First-principles data

amorphous Ga-Zn oxide (Ga:Zn = 1:1), O atom (bonded to 3 Zn; 3.25 Å from the defect) at an O vacancy holding one H (charge -1; as H on metal; the missing O was bonded to 1 Ga and 2 Zn; nearest metals Ga at 1.7 Å, Zn at 2.0 Å, Zn at 2.3 Å, Zn at 2.8 Å and Ga at 3.6 Å) by DFT (r2SCAN) (remark: not checked against measurements; a learned potential made the glass; it may ionize in a larger cell; metals trap two of the electrons; without the cell's charged background, about 0.2 eV higher per unit of positive charge; with the core hole its sign may differ) -> O 1s binding energy shift without final-state effects, relative to the O average in the defect-free film -0.30 eV, initial-state O 1s core-level binding energy shift relative to the same atom in the defect-free structure 0.50 eV
amorphous multicomponent oxide with In, Ga and Zn cations in a mole ratio of 3:2:1, O atom (neighbours Ga at 1.91 Å (which has 5 O), In at 2.06 Å (6 O), In at 2.18 Å (6 O), In at 2.32 Å (6 O); 2.36 Å from the defect) at an O vacancy (charge +2; the missing O was bonded to 3 In and 1 Zn; nearest metals In at 2.3 Å, In at 2.3 Å, Zn at 2.5 Å, In at 2.5 Å and Ga at 3.4 Å) by DFT (r2SCAN) (remark: not checked against measurements; a learned potential made the glass; includes a lasting rearrangement of the glass; without the cell's charged background, about 0.2 eV higher per unit of positive charge; with the core hole its sign may differ) -> O 1s binding energy shift without final-state effects, relative to the O average in the defect-free film 0.08 eV, initial-state O 1s core-level binding energy shift relative to the same atom in the defect-free structure 0.35 eV